DFT results

* MnCuF4 (space group Cmmm): CHGNet 0.3.0 (machine-learned potential) average volume per atom 13 A^3/atom
* Sr2ZrSnO6 (space group P4/mmm, #123): r2SCAN conduction-band effective mass 0.38 mₑ
* LuYAl2O6 (space group R32, #155): MS2 average volume per atom 10 A^3/atom
* orthorhombic LaTaO4: LDA calculated electronic band gap 3.3 eV
* AlBN2 (space group P-6m2, #187): rSCAN calculated electronic band gap 2.8 eV
* NiAs-type BaO (space group P63/mmc), +1% biaxial strain in the (0001) plane: PBE+D3(BJ) elastic strain energy 1.931 meV/atom, average in-plane normal stress (+ tensile, − compressive) 1.560 GPa
* HfTiO4 (space group I-4m2, #119), +1% isotropic strain within the (001) plane: PBE+U elastic strain energy 2.160 meV/atom, average in-plane normal stress (+ tensile, − compressive) 2.699 GPa
* L10 FePt, +0.8% isotropic strain within the (001) plane: MEAM (force field) (remark: without LO-TO splitting) top zone-centre optical mode 224 cm-1